{"compound": "Ni7Co2Fe3", "space_group": "Pmmm", "system": "Au substitutional on Ni (site 4 of 4), 14.3% Au", "method": "DFT-r2SCAN", "mean density of states in a window of roughly ±0.4 eV centred on EF [states/eV per atom]": 0.619, "near-EF spin polarization [%]": -55.25, "total magnetic moment per cell [μ_B]": 16.85, "largest on-site spin moment [μ_B]": 3.130}
{"compound": "Hf2IrSi2", "space_group": "C2/m", "method": "HSEsol", "mean density of states in a window of roughly ±0.4 eV centred on EF [states/eV per atom]": 0.261}
{"compound": "ordered TiVGe0.5Si0.5", "space_group": "P4mm", "system": "W substitutional on vanadium, 1 in 8", "method": "DFT-r2SCAN", "mean density of states in a window of roughly ±0.4 eV centred on EF [states/eV per atom]": 0.534}
{"compound": "A15 IrNb3", "system": "Bi substitutional on Nb, 1 in 24", "method": "optB88-vdW", "mean density of states in a window of roughly ±0.4 eV centred on EF [states/eV per atom]": 0.765}
{"compound": "TaZr2HfSe8", "space_group": "P2/m", "method": "MS0", "mean density of states in a window of roughly ±0.4 eV centred on EF [states/eV per atom]": 0.296}
{"compound": "Zn2Mg7Ca3", "space_group": "C2/m", "method": "DFT (LDA)", "mean density of states in a window of roughly ±0.4 eV centred on EF [states/eV per atom]": 0.574}
{"compound": "WMoRuNi", "space_group": "Pmm2", "system": "Fe substituting for Mo, 1 in 8", "method": "DFT-HSE06", "mean density of states in a window of roughly ±0.4 eV centred on EF [states/eV per atom]": 0.649}
{"compound": "IrMn8Nb3", "space_group": "P3m1", "method": "DFT-PBEsol", "mean density of states in a window of roughly ±0.4 eV centred on EF [states/eV per atom]": 1.239}
{"compound": "HfTiMoCu", "space_group": "P4mm", "system": "neutral Hf vacancy, 32-atom cell", "method": "r2SCAN+SOC", "mean density of states in a window of roughly ±0.4 eV centred on EF [states/eV per atom]": 0.887}
{"compound": "Ag2BaSb2", "space_group": "Cmme", "method": "rMS-RPBEl", "mean density of states in a window of roughly ±0.4 eV centred on EF [states/eV per atom]": 0.316}
{"compound": "GaCoRuGe", "space_group": "F-43m", "system": "Hg substitutional on Ga, 1 in 8", "method": "r2SCAN+rVV10", "mean density of states in a window of roughly ±0.4 eV centred on EF [states/eV per atom]": 0.449}
{"compound": "Pd4Sr3Sb4", "space_group": "Pmmm", "system": "neutral Sb antisite on the Pd site (site 2 of 3), 33-atom cell", "method": "DFT-PBEsol", "mean density of states in a window of roughly ±0.4 eV centred on EF [states/eV per atom]": 0.381}